When a neutral S atom on Si's site in clean Si(001)-2×1, strained by +1.5% in its plane (2.44 nm² cell) is calculated with rev-vdW-DF2//r2SCAN+rVV10 (remark: r2SCAN+rVV10 missed its lab check; its electronic state is in doubt; may include the trapping of the dopant's carrier; the reference's carrier lies at the surface, so it depends on that one's depth), the segregation energy from the ninth atomic layer to the top atomic layer (negative if favourable) is -2.75 eV, the segregation energy from the ninth atomic layer to the third atomic layer (under a dimer row) (negative if favourable) is -1.10 eV, the segregation energy from the ninth atomic layer to the fourth atomic layer (between the dimer rows) (negative if favourable) is -0.24 eV and the segregation energy from the ninth atomic layer to the sixth atomic layer (negative if favourable) is -0.17 eV.